Calculated properties

| compound | space group | functional | result | measured |
|---|---|---|---|---|
| hexagonal diiron phosphide | - | r²SCAN | volumetric mass density 7.21 g/cm³; decomposition energy (negative if stable) 19 meV per atom; atomisation energy per atom 4.54 eV atom⁻¹; density of states at the Fermi energy 0.45 per eV per atom | density 6.8 g/cm³ (hexagonal, 298 K) |
| As₂Se₂W | P3m1 | r2SCAN+rVV10 | volumetric mass density 7.16 g/cm³; atomisation energy per atom 4.30 eV atom⁻¹ | - |